PET-OMat-S (machine-learned potential) run on Fe2Co5Ni5 in C2/m, biaxially strained by +1% in the (010) plane finished: average volume per atom = 11 Å³/atom
AM05 run on TiSiO4 in I-4m2 finished: average volume per atom = 10 Å³/atom
GAM run on Cs2SiH6 in Fm-3m, -2% uniaxial strain along [001] finished: average volume per atom = 18 Å³/atom
r2SCAN+rVV10 run on Sb2STe2 in P2/m, +1% uniaxial strain along [010] finished: average volume per atom = 30 Å³/atom
PBEsol run on Cu12In3Sn in P4/mmm finished: average volume per atom = 14 Å³/atom
HSE12s run on Ti3C2O in C2/m finished: average volume per atom = 10 Å³/atom
HSE06+D3 run on CH3N3O2Se in P-1 finished: average volume per atom = 12 Å³/atom
PET-OMAD-S (machine-learned potential) run on ZnCu2In2S5 in P1 finished: average volume per atom = 20 Å³/atom
r2SCAN+D3(BJ) run on In7GaSe5S3 in P3m1, at 1.5 GPa finished: average volume per atom = 27 Å³/atom
MACE-MPA-0 (machine-learned potential) run on InGa6N4As3 in R3m, biaxially strained by +1% in the (0001) plane finished: average volume per atom = 17 Å³/atom
r²SCAN run on Ag4SiGeS6 in P1, -2% uniaxial strain along [100] finished: average volume per atom = 21 Å³/atom
r²SCAN run on Sc4InC2Pb in P-6m2 finished: average volume per atom = 19 Å³/atom